PBE run on Li2Cu2HfSe4 (P-42m) finished: volume = 23 Å³ per atom
r2SCAN+rVV10 run on PtBrCl (R-3m) finished: volume = 25 Å³ per atom